Computed values

According to rev-vdW-DF2, Rh in place of one Si atom 1.4 Å below the Si-terminated MnP-type RhSi(011) surface (axes b < a < c) (remark: this method missed its lab check on pure metals) has a substitutional formation energy E_form (Rh supplied by solid rhodium, Si removed to solid silicon) of 2.88 eV and a solute segregation energy (zero at the corresponding site 4.2 Å deep, negative where this site is more stable) of -0.46 eV. According to ωB97X-D3(BJ), gaseous Y(NH2)(NMe2)2 (name: amidobis(dimethylamido)yttrium) has an energy of zero-point vibrations of 5.070 eV. According to harmonic transition-state theory on RPBE//rev-vdW-DF2, the reaction RhCp(CO)2* → RhCp(CO)* + CO* on Rh(211) precovered with 1.7 (Cp) per nm² (1.78 nm² cell) (remark: the layer rearranges into a higher form than its reference, and a lower one may exist; the search may have missed a lower arrangement of the layer; may be too fast, as any rise to the separated fragments isn't counted) has a log10(s_r) at 300 °C, with s_r the reactive sticking coefficient without blocking by the layer of 0.0. At the harmonic transition-state theory on rev-vdW-DF2 level, the reaction CH3CH2I* → CH2CH2I* + H* on Ru(0001) precovered with 1.3 PhEt per nm² (1.59 nm² cell, PhEt: ethylbenzene) (remark: this method missed its lab check on clean surfaces' barriers; may be too fast, as any rise to the separated fragments isn't counted; a reactant or product has no intact minimum; further bonds break past the saddle) shows a base-10 logarithm of the forward reaction rate constant in s⁻¹ at 200 °C of 12.3, a base-10 logarithm of the forward reaction rate constant in s⁻¹ at 300 °C of 12.5 and a base-10 logarithm of the forward reaction rate constant in s⁻¹ at 400 °C of 12.5. According to r²SCAN on HSE06 geometries, the tellurium-platinum pair (Te_Si–Pt_Si) in Si (charge +1, spin 1/2, about Cs symmetry) has a net spin magnetization summed over all Pt sites of 0.21 electrons, a net spin magnetization summed over all Si sites of 0.78 electrons and a net spin magnetization summed over all Te sites of 0.01 electrons. At the r²SCAN+rVV10 level, the band of the bend of OH bonded to Si (mixed with the Si-O stretch of OH bonded to Si; motion of the slab's own bonds; 3 modes per cell) at the reacting site before the step O-HfBr3* + H2O → O-HfBr2(OH)* + HBr (earlier: HfBr4 binds at O-H and loses Br as HBr) on alpha-cristobalite SiO2 (101) surface carrying 4.9 × 10¹⁴ single silanols/cm² (1.6 nm² cell) (remark: less sure, as it couples to atoms that were held) shows a relative contribution of the named vibration to the band of 56 %. At the r²SCAN on HSE06 geometries level, the magnesium-magnesium pair (Mg_Ga–Mg_Ga) in beta-Ga2O3 (C2/m) (charge +1, spin 3/2, on the Ga site with 6 O at a mean 2.00 Å and the Ga site with 6 O at a mean 2.00 Å, about C1 symmetry) shows a net spin magnetization summed over all Ga sites of -0.06 electrons, a net spin magnetization summed over all Mg sites of -0.01 electrons and a net spin magnetization summed over all O sites of 3.08 electrons. According to r²SCAN+rVV10, (Sr, Ta) co-doped TiO2 in the α-PbO2 structure (1 Sr and 2 Ta on Ti sites per 16 f.u.) (lowest arrangement found, stress-free, space group P1) (remark: not checked against measurements; the α-PbO2-type cell is partly reconstructed; the α-PbO2-type cell's phonons weren't tested) has an average bond length at the Ti sites of 1.939 Å, an effective co-ordination number of titanium of 5.4, an average bond length at the Sr sites of 2.368 Å, an effective co-ordination number of strontium of 6.4, an average bond length at the Ta sites of 1.993 Å and an effective co-ordination number of tantalum of 5.9. According to HSE06, substitutional F on the O site in amorphous In-Ga-O (In:Ga = 1:5) (at an O site originally bonded to Ga at 1.89 Å, Ga at 1.93 Å, Ga at 2.06 Å, Ga at 2.28 Å) (remark: a learned potential made the glass; not checked against measurements; one site in one model; includes a lasting rearrangement of the glass) has a Fermi level, counted upwards from the conduction band minimum, at which the ion takes two electrons and parts into a neutral O vacancy and a distant ion (charge +1) of 0.61 eV. According to r2SCAN, an In atom (with a share of the trapped electrons; neighbours O at 2.17, 2.19, 2.20, 2.27 and 2.38 Å; nearest metal Zn at 2.71 Å; 2.01 Å from the defect) at an O vacancy holding one H (charge -1; as H on metal; the missing O was bonded to 1 In, 1 Ga and 2 Zn; nearest metals Ga at 1.5 Å, Zn at 1.9 Å, In at 2.0 Å, Zn at 2.7 Å and Zn at 2.8 Å) in amorphous 5:1:6 indium-gallium-zinc oxide (remark: not checked against measurements; a learned potential made the glass; it may ionize in a larger cell; metals trap two of the electrons, and in HSE06 such forms are almost never as stable as charge +1; without the cell's charged background, about 0.2 eV higher per unit of positive charge; with the core hole its sign may differ) has an initial-state In 1s core-level shift (CLS) from the mean In binding energy in the defect-free film of 0.31 eV and an initial-state ΔBE(In 1s) vs. the same atom without the defect of 0.39 eV. At the r²SCAN+rVV10 level, polar o-Hf0.5Zr0.5O2 co-doped on the cation sublattice with Ca (6.25%) and Ta (12.5%) (stress-free, one quasi-random Hf13Zr13Ta4Ca2O64 cell, single domain, axis 1 the long one and 3 along the polarization as counted from fluorite) shows an e33^clamped-ion of 0.62 C m⁻², an e33 − e33^(0), with e33^(0) the clamped-ion term of -2.29 C m⁻² and an elastic constant C33 without internal-strain relaxation of 438 GPa. According to rev-vdW-DF2, the reaction AlH2(acac)* → AlH(acac)* + H* on Al-terminated Ni2Al3(10-11) (acac: acetylacetonate) (remark: this method puts whole depositions too far uphill; a bond is so stretched that an adsorbate may be little more than its pieces) has a ΔE_rxn (species adsorbed separately) of -0.01 eV. At the r2SCAN level, the Ru-O pair (Ru on Co's site and interstitial O) in Co (Fm-3m) (108-site supercell, 3.97 Å apart, sharing 1 host neighbour, O beside 6 Co, parallel moments) shows an excess relaxation volume of the pair over the two separated defects combined of 0.1 Å³, a maximum displacement d_max of the host atoms of 0.18 Å, a Bader charge on Ru of -0.33 e, a minimum Ru-Co distance of 2.46 Å, an offset Δr(Ru) from the lattice site of 0.03 Å and a Bader charge on O of -1.17 e. At the transition-state theory on RPBE with r²SCAN+rVV10's prefactor level, an isolated Pd adatom at the B-type step (triangular microfacet) on Ag(111) (remark: the same calculation in r2SCAN+rVV10 missed its lab check on barriers; only a scale, as the barrier is under 3 kT) shows a terrace diffusion hop rate per path at 25 °C of 3.9e+11 s⁻¹, a terrace diffusion hop rate per path at 100 °C of 5.3e+11 s⁻¹, a terrace diffusion hop rate per path at 250 °C of 7.6e+11 s⁻¹ and a terrace diffusion hop rate per path at 400 °C of 9.4e+11 s⁻¹. According to LDA, polar orthorhombic (Pca21) ZrO2 with N on 3.12% of the anion sites and Cl on 3.12% of the anion sites (stress-free, Zr32O60N2Cl2 cell) (remark: not checked against measurements) has a one third of the trace of the optical dielectric tensor of 5.69. According to HSE06, Nb on Hf's site next to interstitial F in monoclinic HfO2 (P21/c) (charge -2, spin 1, about C1 symmetry, nucleus: F with 3 Hf at 2.19 to 2.40 Å and 5 O at 2.28 to 2.51 Å, part of the defect, 3.26 Å from the atom with the most spin) (remark: in a test radical the isotropic part was over 25% off the all-electron value) has a ¹⁹F isotropic hfc constant of 1.35 MHz and a ¹⁹F axial hyperfine parameter (A∥ − a_iso)/2 of 2.92 MHz. According to B2GP-PLYP-D3(BJ)//ωB97X-D3(BJ), gaseous Ru(vtms)(CO)4 (name: tetracarbonyl(vinyltrimethylsilane)ruthenium) (remark: not checked against measurements) has a vertical ionization energy of 8.31 eV, an ionization energy (adiabatic) of 7.52 eV, an adiabatic EA of 0.78 eV and an anion VDE of 1.91 eV. According to r²SCAN+rVV10, (001)-oriented polar orthorhombic HfO2 (space group Pca2_1) between short-circuited titanium-terminated TiN(111) electrodes (8 cation planes thick, rock-salt TiN strained to fit the film, abrupt single-domain model, polarization counted from cubic fluorite, with 1/2 O removed and 1/2 N added for each outermost cation at its top interface, polarized toward the top interface) (remark: not checked against measurements) has an out-of-plane strain at the film center relative to bulk with the same in-plane lattice parameters of 0.2 % and an average out-of-plane polar cation–anion displacement in the bulk of 0.29 Å. According to HSE06 on r²SCAN geometries, an H atom (neighbours Ga at 1.70 Å (which has 3 O), Zn at 1.74 Å (2 O); nearest O at 2.56 and 2.90 Å) at an O vacancy holding one H (charge 0; as H on metal; the missing O was bonded to 2 Ga and 1 Zn; nearest metals Zn at 1.6 Å, Ga at 1.9 Å, Ga at 2.1 Å, Zn at 3.1 Å and Zn at 3.5 Å) in amorphous Ga-Zn-O with Ga:Zn = 1:2 (remark: a learned potential made the glass; this form is never the stable one in HSE06) has a s contribution to the local spin moment in the PAW sphere of 0.025 electrons. At the HSE06 level, molybdenum substituting for antimony (Mo_Sb) in stibnite S3Sb2 (Pnma) (on the 4c site with 5 S neighbours at a mean 2.70 Å) (remark: the carriers may be the host's own; a further charge may be stable) shows a minimum stable charge state of -2 e. According to harmonic transition-state theory on optB88-vdW//rev-vdW-DF2, Si2H6* + F* -> SiH3SiH2* + HF* on Si/Ti-terminated Ti5Si3 (0001) (remark: the same calculation in rev-vdW-DF2 missed its lab check on barriers; the program warned about an electronic state; a much lower path may exist) has a log10 of the forward rate constant in site⁻¹ s⁻¹ at 200 °C and unit coverages of -17.4, a log10 of the forward rate constant in site⁻¹ s⁻¹ at 300 °C and unit coverages of -11.9, a log10 of the forward rate constant in site⁻¹ s⁻¹ at 400 °C and unit coverages of -8.1 and a log10 of the backward rate constant in site⁻¹ s⁻¹ at 300 °C and unit coverages of 6.4. At the HSE06 level, the oxygen-boron pair (O_N–B_Si) in sinoite (N2OSi2) (charge -1, spin 1/2, about C1 symmetry, nucleus: O with 2 Si at 1.62 to 1.63 Å, part of the defect, 2.8 Å from the atom with the most spin) (remark: this charge is never the stable one) shows a ¹⁷O isotropic hyperfine coupling constant of 0.29 MHz, an anisotropic ¹⁷O hyperfine coupling constant b (A∥ = a + 2b) of -0.22 MHz, a nuclear quadrupole coupling constant of ¹⁷O of -5.19 MHz, a η_Q of 0.37 and a net spin within the atom's Voronoi cell of 0.002 electrons. At the HISS level, selenium substituting for oxygen (Se_O) in OZn (net spin 0 μB at charge +2 and 1 μB at charge +1) shows a ΔQ (+2/+1) of 8.98 amu^½ Å and a ΔR_max between charge states +2 and +1 of 0.98 Å. According to PBEsol on HSE06 geometries, the calcium-beryllium pair (Ca_Ga–Be_Ga) in GaN (charge -1, spin 1/2, about C1 symmetry, nucleus: Ga with 4 N at 1.92 to 1.96 Å, 1.96 Å from the atom with the most spin) has a net spin within the atom's Voronoi cell of -0.003 electrons. According to ωB97X-D3(BJ), the transition state of the gas-phase ligand exchange MoH2(EtCp)2 + SiH3N(CH3)2 → MoH(N(CH3)2)(EtCp)2 + SiH4 (singlet path) has a r(Si–H) for the bond being formed of 1.61 Å and a BO_Mayer(Si–H) of the forming bond of 0.63. According to LAK on r²SCAN geometries, a Ga atom (bonded to 4 O; 2.75 Å from the defect) at an O vacancy holding two H (charge 0; as two H on metals; the missing O was bonded to 2 In and 2 Zn; nearest metals In at 2.0 Å, Zn at 2.0 Å, Zn at 2.2 Å, In at 2.7 Å and Ga at 3.3 Å) in amorphous InGaZnO4 (cooled at 3 K/ps) (remark: such values missed their lab check; a learned potential made the glass) has a NQCC C_Q for Ga-71 of -21.4 MHz. According to LAK on r²SCAN geometries, an O atom (bonded to 3 In and 1 Zn at 2.06 to 2.32 Å) in amorphous In-Zn oxide (In:Zn = 1:1) (defect-free, quenched sample 7) (remark: such values missed their lab check; a learned potential made the glass) has a ¹⁷O quadrupole coupling C_Q (eQV_zz/h) of 2.41 MHz. According to CCSD(T)//ωB97X-D3(BJ), Ir(CH2CHCH2)(CO)2 + SiH4 → IrH(CH2CHCH2)(SiH3)(CO)2 (gas phase, oxidative addition) (remark: the same calculation in ωB97M-V missed its lab check on activation energies; its basis overbinds saddles with such heavy atoms, so the barrier is probably too low) has a Δ‡H at 298 K (singlet PES, referenced to separated reactants) of 0.6 kJ mol⁻¹. At the HSE06 (partly with r²SCAN force constants) + T-matrix and Boltzmann transport level, arsenic substituting for oxygen (As_O) in alpha-BeO (neutral, 1 unpaired electron, 1e20 defects/cm³) (remark: the same calculation in r2SCAN missed its lab check; leaves out scattering by the defect's spin or reorientation; from a small supercell, whose images affect the defect strongly) shows a mean inverse phonon lifetime at 3 THz from the defect mass difference alone of 3.1 ns⁻¹, a mean inverse phonon lifetime at 4 THz from the defect mass difference alone of 15 ns⁻¹, a mean inverse phonon lifetime at 6 THz from the defect mass difference alone of 270 ns⁻¹, a mean inverse phonon lifetime at 8 THz from the defect mass difference alone of 160 ns⁻¹, a mean inverse phonon lifetime at 12 THz from the defect mass difference alone of 54 ns⁻¹ and a mean inverse phonon lifetime at 16 THz from the defect mass difference alone of 75 ns⁻¹. According to ωB97X-D3(BJ), an intermediate of the gas-phase ligand exchange CuI + TiCl4 → CuCl + TiCl3I (singlet, with both the old and the new bonds) has a r(Cu–I) of the scissile bond of 2.41 Å, a Mayer bond order for the copper–iodine bond that undergoes cleavage in the reaction of 0.70, a r(Ti–Cl) of the scissile bond of 2.58 Å, a Mayer bond order for the titanium–chlorine bond that undergoes cleavage in the reaction of 0.54, a r(Cu–Cl) for the bond made in the reaction of 2.14 Å and a Cu-Cl Mayer bond order (bond formed by the reaction) of 0.67. At the ωB97M-V//ωB97X-D3(BJ) level, gaseous TeH(NEt2) (name: (diethylamido)hydridotellurium) shows a Te 5p character of the excess-electron orbital in the fragmented anion of 95 % and a square root of the mean-square radius of the fragmented anion's excess-electron orbital of 1.9 Å. According to rev-vdW-DF2, SiCl4* → SiCl3* + Cl* on Co/Si-terminated CoSi(100) with 3.2 Me-amd per nm² (1.56 nm² cell, Me-amd: N,N'-dimethylacetamidinate) (remark: the layer has a lower arrangement that the search missed; the barrier may be too low, as DFT didn't follow the whole path; a lower path may have been missed) has a stretched Si-Cl bond length in the TS geometry (bond breaking) of 2.38 Å, a ν_imag of the transition state (magnitude, slab frozen) of 50 1/cm, a q_Bader(ads) at the TS of -0.71 e and a zero-point vibrational energy correction to the forward reaction barrier of -0.05 eV.